DFT results

DFT-r2SCAN predicts that monoclinic Cr<sub>2</sub>ZnGe (chromium zinc germanide) (C2/m) has a magnetic moment per atom of 0.00 μ_B/atom. DFT-r2SCAN gives Li4Mg2ZnNb2S9 (C2/m) a theoretical smallest direct band-gap energy E<sub>g</sub>,dir of 0.40 eV. r2SCAN+rVV10 predicts that hexagonal Cr<sub>2</sub>GeTe<sub>3</sub> (P-6m2) has a maximum local magnetic moment of 3.75 Bohr magnetons, a net magnetization of 0.63 T, an unsigned degree of spin polarisation at E<sub>F</sub> of 81 % and an E(lowest non-FM order) − E(FM) of 5 meV per magnetic atom. r2SCAN+rVV10 gives tetragonal YBiO (yttrium bismuth oxide) (I4/mmm) a crystal density of 7.79 g/cm^3, an energy relative to competing phases of 50 meV atom⁻¹, a cohesive energy E<sub>c</sub> of 5.69 eV/atom and a DOS at the Fermi level of 0.20 per eV per atom. DFT-r2SCAN gives orthorhombic RhSbS<sub>3</sub> (Pnma) a theoretical smallest direct band-gap energy E<sub>g</sub>,dir of 1.16 eV and a theoretical E<sub>g</sub> (with SOC) of 0.76 eV. DFT-r2SCAN predicts that CuCo2O4 (I41/amd) has a formation enthalpy of -1.19 eV/atom. DFT-r2SCAN gives InMoO3 (P21/c) a formation enthalpy of -1.80 eV/atom. r2SCAN+rVV10 gives NiAu4S3 (C2) a crystal density of 9.75 g/cm^3, an energy relative to competing phases of 149 meV atom⁻¹, a cohesive energy E<sub>c</sub> of 3.72 eV/atom and a DOS at the Fermi level of 0.22 per eV per atom. r2SCAN+U gives MnFeF6 (P1) an atomic volume of 12.7 Å3/atom. r2SCAN+rVV10 predicts that tetragonal Al<sub>5</sub>Sb<sub>4</sub>P (P-4m2) has a crystal density of 3.98 g/cm^3, an energy relative to competing phases of 36 meV atom⁻¹ and a cohesive energy E<sub>c</sub> of 3.64 eV/atom. DFT-r2SCAN predicts that FePd3Si2 (P21/m) (remark: the magnetic order is undecided) has a maximum local magnetic moment of 2.17 Bohr magnetons, a net magnetization of 0.00 T, an unsigned degree of spin polarisation at E<sub>F</sub> of 0.00 % and an E(lowest non-FM order) − E(FM) of -1 meV per magnetic atom. DFT-r2SCAN predicts that orthorhombic SrZnTe<sub>2</sub> (strontium zinc telluride) (Pmn2<sub>1</sub>) has a formation enthalpy of -1.27 eV/atom. DFT-r2SCAN predicts that PtHfTeSe6 (P3m1) has a theoretical smallest direct band-gap energy E<sub>g</sub>,dir of 1.11 eV. DFT-r2SCAN gives monoclinic TcNi<sub>2</sub>B<sub>2</sub> (technetium nickel boride) (C2/m) a bulk modulus B of 288 GPa. DFT-r2SCAN predicts that orthorhombic Rh<sub>3</sub>Te<sub>8</sub> (rhodium telluride) (P2<sub>1</sub>2<sub>1</sub>2) has an energy released in the reaction with solid sulfur of 0.17 eV per S atom. DFT-r2SCAN gives cubic Al<sub>3</sub>TiN<sub>4</sub> (aluminum titanium nitride) (P-43m) a maximum local magnetic moment of 0.41 Bohr magnetons, a net magnetization of 0.11 T, an unsigned degree of spin polarisation at E<sub>F</sub> of 76 % and an E(lowest non-FM order) − E(FM) of 10 meV per magnetic atom.